Compound, Case, Theory, Remark, Gibbs energy barrier at 25 °C (largest rise from the reactants or any minimum reached first) [kJ/mol], "Log10 of the Eyring rate per bond in s⁻¹ (25 °C, 1 mol/L of etchant)"
aqueous cleavage of the Hf-N bond of Hf(NH2)3-NHHf(NH2)3 (a cluster model of a nitrogen-rich nitride of Hf) by OH⁻, "1 M etchant, +3 explicit H2O, hydrolytic cleavage", ωB97M-V/SMD//B3LYP-D4, "this method missed its lab check; the metal has fewer neighbors than in many solids, so may react far more easily than its film; the metal may hold too few waters; ωB97M-V's barriers on metals are below measured ones; forms with a further bridge, which can be much lower, were left out", 59.6, 2.4
acidic H3O⁺-promoted hydrolysis of GeH(GeH3)2-GeH3 in water breaking the Ge-Ge bond (cluster model of Ge), "3 additional explicit water molecules, 1 M etchant, dissociative pathway", r²SCAN-D4/SMD//B3LYP-D4, this method missed its lab check; ωB97M-V's barriers for Ge and SiGe are far above those from measured etch rates, 182.2, -19.1